CAM-B3LYP predicts that SnIBr2 (C2/m) has a calculated band gap of 5.5 eV.
rev-vdW-DF2 predicts that Pt3TeS3Se2 (P3m1) (-2% biaxial strain in the (0001) plane) has a calculated band gap of 0.0 eV.